1. tantalum niobium carbide (Ta2Nb2C3) (C2/m, no. 12), (001)-oriented surface: DFT-r2SCAN γ_surf 2.51 J/m2
2. GaO3Si (I4_1/a, no. 88), (101)-oriented surface: DFT-r2SCAN (remark: perhaps lowered by a distortion) γ_surf 0.91 J/m2